| Formula | Symmetry | Functional | Result |
|---|---|---|---|
| Pd8Fe2As | No. 12 | r2SCAN | N(E_F) 0.53 per eV per atom |
| Pd5ZrSb | No. 123 | r2SCAN | ε_2^inter(3 eV) 15; ε_2^inter(5 eV) 8.1 |
| Np2NCl3 | No. 12 | r2SCAN+U | calculated direct gap E_g^dir 1.11 eV; calculated SOC-corrected band gap 0.91 eV |
| Al3IrNiCoZr3 | No. 174 | r2SCAN | bulk modulus B 153 GPa |
| ZnRhRuY2 | No. 44 | r2SCAN | bulk resistivity times mean free path along the axis where the product is largest 19.8 ×10⁻¹⁶ Ω m² |
| AlInLi2F6 | No. 44 | HSE06 | calculated VBM–CBM gap 5.06 eV |
| Y2CaSb2 | No. 127 | r2SCAN+rVV10 | ε_2^inter(0.5 eV) 23; ε_2^inter(0.75 eV) 19; ε_2^inter(1 eV) 15; ε_2^inter(1.25 eV) 18; ε_2^inter(1.5 eV) 12; ε_2^inter(2 eV) 11 |
| Ta3TiCa3N8 | No. 166 | r2SCAN | N(E_F) 0.15 per eV per atom |